Computed values

Calculations on a Hf_Nb center in ferroelectric lithium niobate (best-case growth conditions for incorporation, μ_Hf = -9.21 eV and μ_Nb = -7.72 eV with the elemental standard states as zero) with r2SCAN with HSE06 band edges (remark: not checked against measurements) yield a formation energy with Fermi level at valence band top (charge +3) of -1.07 eV, a formation energy with Fermi level at valence band top (charge +2) of 0.07 eV, a formation energy with Fermi level at valence band top (charge +1) of 1.25 eV, a formation energy with Fermi level at valence band top (charge -1) of 3.18 eV and a formation energy with Fermi level in mid gap of 0.66 eV.
With r2SCAN with HSE06 band edges, we obtain for Mo on Y's site in cubic Y2O3 (Ia-3) (on the 8a site with 6 O neighbours at a mean 2.28 Å, in the growth that favours it most, with chemical potentials relative to the elements of -0.27 eV for Mo and -4.77 eV for Y) (remark: not checked against measurements) a formation energy with Fermi level at valence band top (charge +3) of -6.88 eV, a formation energy with Fermi level at valence band top (charge +2) of -4.80 eV, a formation energy with Fermi level at valence band top (charge +1) of -2.03 eV, a formation energy with Fermi level at valence band top (charge 0) of 1.28 eV, a formation energy with Fermi level at valence band top (charge -1) of 6.71 eV and a formation energy with Fermi level in mid gap of 0.80 eV.
With r2SCAN with HSE06 band edges, we obtain for a Zn_Ge center in argutite (germanium dioxide) (best-case growth conditions for incorporation, μ_Zn = -2.32 eV and μ_Ge = -3.25 eV with the elemental standard states as zero) (remark: not checked against measurements) a formation energy with Fermi level at valence band top (charge -2) of 6.34 eV and a formation energy with Fermi level in mid gap of 2.58 eV.
With r2SCAN+rVV10 with HSE06 band edges, we obtain for a Co_i center in molybdenite (molybdenum disulfide) (P6_3/mmc) (at the chemical-potential limit giving the lowest formation energy, Δμ(Co) = 0 eV (elemental reference)) (remark: a lower state may be missing; not checked against measurements) a formation energy with Fermi level at valence band top (charge +2) of 0.71 eV, a formation energy with Fermi level at valence band top (charge +1) of 0.55 eV, a formation energy with Fermi level at valence band top (charge 0) of 1.15 eV, a formation energy with Fermi level at valence band top (charge -1) of 2.03 eV and a formation energy with Fermi level in mid gap of 1.15 eV.
Calculations on a Cu_i center in triclinic ordered Hf0.5Zr0.5O2 (P-1) (alloy with ordered site occupancies, growth conditions best suited to forming the defect, μ_Cu − μ_Cu(elemental) = 0 eV) with r2SCAN with HSE06 band edges (remark: a lower state may be missing; not checked against measurements) yield a formation energy with Fermi level at valence band top (charge +3) of -3.73 eV, a formation energy with Fermi level at valence band top (charge +2) of -2.72 eV, a formation energy with Fermi level at valence band top (charge +1) of -0.41 eV, a formation energy with Fermi level at valence band top (charge 0) of 4.31 eV, a formation energy with Fermi level at valence band top (charge -1) of 8.75 eV and a formation energy with Fermi level in mid gap of 2.28 eV.
Calculations on Cu on Al's site in YAl3N4 (Cm) (an ordered alloy, on the 2a site with 4 N neighbours at a mean 1.96 Å, in the growth that favours it most, with chemical potentials relative to the elements of 0 eV for Cu and -2.23 eV for Al) with r2SCAN with HSE06 band edges (remark: the host itself is unstable; the chemical potentials are unsure; not checked against measurements) yield a formation energy with Fermi level at valence band top (charge +3) of 0.96 eV, a formation energy with Fermi level at valence band top (charge +2) of 2.07 eV, a formation energy with Fermi level at valence band top (charge 0) of 3.20 eV, a formation energy with Fermi level at valence band top (charge -1) of 4.29 eV, a formation energy with Fermi level at valence band top (charge -2) of 6.59 eV and a formation energy with Fermi level in mid gap of 2.44 eV.
With r2SCAN with HSE06 band edges, we obtain for a Zn_i center in 3C-silicon carbide (at the chemical-potential limit giving the lowest formation energy, Δμ(Zn) = 0 eV (elemental reference)) (remark: a lower state may be missing; not checked against measurements) a formation energy with Fermi level at valence band top (charge +2) of 3.15 eV and a formation energy with Fermi level in mid gap of 5.38 eV.
Calculations on a Fe_In center in cubic ordered In0.75Al0.25As (P-43m) (ordered alloy, at the chemical-potential limit that minimizes the defect formation energy, μ_Fe = -0.02 eV and μ_In = -0.48 eV referenced to the elements) with r2SCAN+rVV10 with HSE06 band edges (remark: the defect may not keep this charge in a larger cell; not checked against measurements) yield a formation energy with Fermi level at valence band top (charge +2) of 1.89 eV and a formation energy with Fermi level at valence band top (charge +1) of 1.40 eV.
Calculations on a Mg_i center in monoclinic zirconia (at the chemical-potential limit giving the lowest formation energy, Δμ(Mg) = -0.53 eV (elemental reference)) with r2SCAN with HSE06 band edges + a polaron self-interaction correction (remark: a lower state may be missing; not checked against measurements) yield a formation energy with Fermi level at valence band top (charge +1) of -1.23 eV.
With r2SCAN with HSE06 band edges, we obtain for an I_Si center in silicon-I (best-case growth conditions for incorporation, μ_I = -1.06 eV and μ_Si = 0 eV with the elemental standard states as zero) (remark: not converged with the cell's size; the defect may not keep this charge in a larger cell; not checked against measurements) a formation energy with Fermi level at valence band top (charge -1) of 6.69 eV.
With r2SCAN with HSE06 band edges, we obtain for an Y_Nb center in ζ-niobium pentoxide (best-case growth conditions for incorporation, μ_Y = -9.03 eV and μ_Nb = -7.36 eV with the elemental standard states as zero) (remark: not checked against measurements) a formation energy with Fermi level at valence band top (charge -2) of 6.69 eV and a formation energy with Fermi level in mid gap of 2.63 eV.
With r2SCAN with HSE06 band edges + a hydrogenic model with r2SCAN's band mass, we obtain for a Mg_i center in rhombohedral indium gallium zinc oxide (R3m) (at the chemical-potential limit giving the lowest formation energy, Δμ(Mg) = -2.87 eV (elemental reference)) (remark: a lower state may be missing; not checked against measurements) a formation energy with Fermi level at valence band top (charge +1) of -0.21 eV and a formation energy with Fermi level at valence band top (charge 0) of 2.79 eV.